Calculated properties

| formula | case | method | remark | onset of the O K-edge absorption (where the cross-section reaches 0.25 Mb) [eV] | centroid of the O K-edge absorption (over 528 to 548 eV) [eV] | peak energy of the O K-edge absorption (1st of 4 peaks) [eV] | peak energy of the O K-edge absorption (2nd of 4 peaks) [eV] | peak energy of the O K-edge absorption (3rd of 4 peaks) [eV] | peak energy of the O K-edge absorption (4th of 4 peaks) [eV] |
|---|---|---|---|---|---|---|---|---|---|
| InGaZnO<sub>4</sub> in a low-density amorphous state at 5.53 g/cm³ | O atom (neighbours Zn at 1.87 Å (which has 3 O), Zn at 1.90 Å (4 O), In at 2.07 Å (4 O)), defect-free, quenched sample 8, 1 eV broadening, energy scale calibrated to ZnO's measured peak | r2SCAN with a full core hole | such values missed their lab check; a learned potential made the glass | 531.29 | 538.70 | 533.7 | 536.3 | 540.3 | 546.7 |